{"formula": "a-InGaO (In:Ga = 1:5)", "case": "O atom (neighbours Ga at 1.94 Å (which has 3 O), Ga at 1.94 Å (5 O), In at 2.12 Å (6 O); 3.54 Å from the defect) at an O vacancy (charge 0; the missing O was bonded to 3 Ga; nearest metals Ga at 1.9 Å, Ga at 2.2 Å, Ga at 2.4 Å, Ga at 2.6 Å and Ga at 3.9 Å)", "xc": "LAK with a full core hole on r²SCAN geometries", "remark": "such values missed their lab check; a learned potential made the glass", "ΔE_onset (O K-edge XAS, relative to the same atom without the defect) [eV]": -0.20, "O K-edge XAS spectral centroid relative to that of the same atom in the absence of the defect [eV]": 0.08}
{"formula": "CH2CNH adsorbed on the (010) surface of NiSi with mixed Ni/Si termination (lattice parameters b < a < c)", "xc": "rev-vdW-DF2", "minimum bond length from adsorbed-species carbon to surface nickel [angstrom]": 2.17, "minimum bond length from adsorbed-species carbon to surface silicon [angstrom]": 1.90, "minimum bond length from adsorbed-species nitrogen to surface silicon [angstrom]": 1.77, "r(C–H) within the adsorbate [angstrom]": 1.09, "C-C bond length of the adsorbed species [angstrom]": 1.40, "r(C–N) within the adsorbate [angstrom]": 1.38}
{"formula": "SiO2/4H-SiC(11-20)", "case": "C atom (bonded to 3 Si at 1.77 to 1.79 Å; 2.1 Å from the defect's centre; 2.0 Å into the 4H-SiC from the interface) at a Si vacancy (charge -2; spin moment 2 μB; 3.8 Å into the 4H-SiC from the interface) in a stack", "xc": "PBEsol ΔSCF on HSE06 geometries", "remark": "atoms' shifts narrowly missed their lab check; one small model of the interface", "contribution of initial-state effects to the carbon 1s XPS shift compared with the same atom without the defect [eV]": -2.17, "core-hole screening contribution to the C 1s shift with respect to the same atom in the absence of the defect [eV]": -0.32}
{"formula": "α-quartz SiO2", "case": "gallium–lithium complex (Ga_Si–Li_i), charge -1, spin 1/2, about C1 symmetry, nucleus: Si with 4 O at 1.58 to 1.64 Å, 3.39 Å from the atom with the most spin", "xc": "r²SCAN on HSE06 geometries", "remark": "this charge is never the stable one", "local spin population from Voronoi analysis [electrons]": 0.003}
{"formula": "bare α-Al2O3(0001)", "case": "surface Al atom (bonded to 6 O; 0.7 Å below the adsorbate-free surface's top heavy atom) beside reacted SF4 (split into F3S (on O) and F (on Al)), coverage 0.73 per nm²", "xc": "HSE06 ΔSCF on r²SCAN+rVV10 geometries", "remark": "its lab check passed, but had no case like this; its calibration, in a metal, may not carry over; other products may be lower", "binding energy E_b of the aluminum 2p3/2 level with respect to the vacuum level of the surface without adsorbates (calibrated to one measured line) [eV]": 78.44}
{"formula": "bare Au(111)", "case": "ordered monolayer of the carboxylic acid C3H6O2 (R-COOH → RCOO* + ½ H2, R = ethyl), 4.58 molecules per nm², 1 per cell", "xc": "rev-vdW-DF2", "remark": "this kind of calculation missed its lab check; such changes were mostly too negative; without the herringbone reconstruction", "work function shift ΔΦ on coating [eV]": -0.90}
{"formula": "body-centered cubic Ta", "case": "vacancy-mediated silver diffusion on the tantalum sublattice, path: the lowest for long-range travel", "xc": "DFT (PBEsol)", "remark": "this method missed its lab check", "activation energy for migration under hydrostatic strain, volume change -1.5% [eV]": 1.051, "activation energy for migration under hydrostatic strain, volume change +1.5% [eV]": 0.989, "lowest migration barrier over all orientations under -2% biaxial strain in the (110) plane [eV]": 0.972, "lowest migration barrier over all orientations under +2% biaxial strain in the (110) plane [eV]": 0.872, "lowest migration barrier over all orientations with uniaxial stress along [100] giving -1% strain [eV]": 1.032, "lowest migration barrier over all orientations with uniaxial stress along [100] giving +1% strain [eV]": 1.025}
{"formula": "InP", "case": "substitutional tantalum impurity at the indium site, N↑ − N↓ equivalent to 1 μB at q = +1 and 2 μB at q = 0", "xc": "DFT (r2SCAN)", "remark": "from an extrapolated curve; such barriers missed their lab check, and real ones can be far lower", "classical hole trapping barrier from configuration-coordinate potential energy curves, defect charge 0 before capture [eV]": 0.94}